DFT results

MACE-MPA-0 (machine-learned potential) predicts that Ti2NiZn5 [I4/mmm] has a formation energy from the elements of -0.19 eV/atom. hybrid DFT (HSE06) gives NaAg2Bi3ZrS8 [C2/m] a formation energy from the elements of -0.69 eV/atom.